compound & space group & theory & remark & highest phonon wavenumber at q = 0 (without LO–TO splitting) [cm^-1] \\
\hline
manganese carbodiimide & R$\bar{3}$m, No. 166 & r²SCAN & without LO-TO splitting & 2057 \\